First-principles data

Q: What does PBEsol give for Al3BaSi in I4mm?
A: The basal-plane ρλ is 15.77 10⁻¹⁶ Ω m², the ρλ product along [001] is 27.26 10⁻¹⁶ Ω m², the ν (Hill average) is 0.255, the speed of sound (longitudinal, polycrystalline) is 5.323 km/s, the shear sound speed (polycrystalline) is 3.051 km/s and the Debye characteristic temperature from elastic data is 361.0 K.

Task: estimate the r2SCAN+D3(BJ)-ATM result for beta-tin in I41/amd.
Answer: basal-plane ρλ 8.389 10⁻¹⁶ Ω m² and ρλ product along [001] 9.784 10⁻¹⁶ Ω m²

Task: estimate the r²SCAN result for CTaV in R3m.
Answer: basal-plane ρλ 15.01 10⁻¹⁶ Ω m² and ρλ product along [001] 12.04 10⁻¹⁶ Ω m²

Q: What does r²SCAN give for AuPdSb2 in P-3m1?
A: The basal-plane ρλ is 11.27 10⁻¹⁶ Ω m² and the ρλ product along [001] is 14.48 10⁻¹⁶ Ω m².